Computed values

At the r2SCAN+rVV10 level, Ba₂MgSe₃ (space group Pnma) (at a temperature of 600 K) shows a frequency below which phonons contribute 50% of κL of 38 cm-1 and a frequency below which phonons contribute 90% of κL of 94 cm-1.

At the r2SCAN+U level, Mg₁₄CoMnO₁₆ (space group P4/mmm) (at a temperature of 300 K) shows a frequency below which phonons contribute 50% of κL of 93 cm-1 and a frequency below which phonons contribute 90% of κL of 313 cm-1.